{"compound": "Pb5S4Te", "space_group": "C2/m", "method": "GGA-PBEsol", "remark": "doubtful: the gap is so narrow that the bands may be inverted", "orientationally averaged effective hole mass (harmonic average) [m_0]": 0.107}